Calculated properties

[HSE] baddeleyite-type HfO2, C at an interstitial site, charge +3, spin 1/2, about C1 symmetry, nucleus: O with 4 Hf at 2.10 to 2.26 Å, 3.01 Å from the atom with the most spin (remark: this charge is never the stable one): ¹⁷O A-tensor eigenvalue of smallest magnitude = -2.39 MHz, intermediate-magnitude principal value of the ¹⁷O hyperfine tensor = -2.47 MHz, principal component of A(¹⁷O) with the largest absolute value = -10.9 MHz, core correction A1c to the ¹⁷O Fermi-contact hyperfine coupling = 2.05 MHz
[HSE] quartz (SiO2) in P3_221, #154, As on the Si site complexed with As on the Si site, charge +1, spin 1/2, about C1 symmetry, nucleus: O with 1 Si at 1.65 Å and 1 As at 1.78 Å, 1.78 Å from the atom with the most spin (remark: this charge is never the stable one): ¹⁷O A-tensor eigenvalue of smallest magnitude = -20.6 MHz, intermediate-magnitude principal value of the ¹⁷O hyperfine tensor = -21.1 MHz, principal component of A(¹⁷O) with the largest absolute value = -144 MHz, core correction A1c to the ¹⁷O Fermi-contact hyperfine coupling = 33.6 MHz
[HSE] InGaZnO4 in P2/m, #10, Zn antisite on the In site, Ga and Zn ordered in rows, charge +1, spin 1, on the In site with 6 O at a mean 2.19 Å, about Cs symmetry, nucleus: O with 2 Zn at 2.04 to 2.05 Å and 2 In at 2.16 to 2.22 Å, 2.61 Å from the atom with the most spin, mean of 2 alike: ¹⁷O A-tensor eigenvalue of smallest magnitude = 11.5 MHz, intermediate-magnitude principal value of the ¹⁷O hyperfine tensor = 13.2 MHz, principal component of A(¹⁷O) with the largest absolute value = -62.0 MHz, core correction A1c to the ¹⁷O Fermi-contact hyperfine coupling = 22.4 MHz
[HSE] ordered Hf0.5Zr0.5O2 in Pc, #7, Ga on the Hf site, polar orthorhombic phase, Hf and Zr in alternate (001) planes, charge 0, spin 1/2, about C1 symmetry, nucleus: O with 1 Hf at 2.03 Å, 1 Ga at 2.05 Å and 1 Zr at 2.15 Å, 2.55 Å from the atom with the most spin (remark: a lower, rearranged state exists): ¹⁷O A-tensor eigenvalue of smallest magnitude = -0.01 MHz, intermediate-magnitude principal value of the ¹⁷O hyperfine tensor = -0.29 MHz, principal component of A(¹⁷O) with the largest absolute value = -38.3 MHz, core correction A1c to the ¹⁷O Fermi-contact hyperfine coupling = 10.5 MHz